With harmonic transition-state theory on r2SCAN+rVV10//rev-vdW-DF2, we obtain for CH2C(C)CH* → CHC(C)CH* + H* on Mo(111) (remark: the same calculation in rev-vdW-DF2 missed its lab check on barriers) a log10 of the forward rate constant in s⁻¹ (200 °C) of 5.3, a log10 of the forward rate constant in s⁻¹ (300 °C) of 6.6, a log10 of the forward rate constant in s⁻¹ (400 °C) of 7.6 and a log10 of the backward rate constant in s⁻¹ (300 °C, per site at unit coverages) of 3.8.
With hybrid DFT (HSE06), we obtain for O_i in indium gallium zinc oxide (InGaZnO4) (space group No. 10) (Ga and Zn ordered in rows, charge -1, spin 1/2, about Cs symmetry, nucleus: Ga with 5 O at 1.90 to 1.94 Å, 1.92 Å from the atom with the most spin) (remark: this charge is never the stable one; the state is in doubt; the isotropic part lacks core polarization) a principal ⁶⁹Ga hyperfine value (smallest in size) of -46.6 MHz, a principal ⁶⁹Ga hyperfine value (middle in size) of -49.9 MHz and a principal ⁶⁹Ga hyperfine value (largest in size) of -51.1 MHz.
Calculations on an O vacancy with added 2 F near the interface of HfO2/SiO2 on Si0.75Ge0.25(001) strained to Si (0.1 Å into the amorphous SiO2 from interface 1, the upper (001) face of Si0.75Ge0.25 against SiO2) with DFT (r2SCAN) (remark: one site in one model; shallow levels aren't counted) yield a stable charge across the gap of Si0.75Ge0.25 of 0.00 e.
With rev-vdW-DF2, we obtain for SiH2I2* dissociation into SiH2I* and I* on the Si-terminated (112) surface of tetragonal MoSi2 with 12.1 preadsorbed O atoms per nm² (slab cell with a surface area of 1.24 nm²) (remark: the layer has a lower arrangement that the search missed; the barrier may be too high, as the path starts above the reactants' lowest state; the surface itself rearranges; the layer rearranges into a higher form than its reference, and a lower one may exist; may include a further rebuilding of the surface) a Si-I distance in the transition state (breaking bond) of 2.67 Å, a magnitude of the transition state's imaginary frequency (rigid slab) of 99 cm-1, a net Bader charge on the adsorbate in the transition state of 0.07 e and a zero-point correction to the forward barrier of -0.04 eV.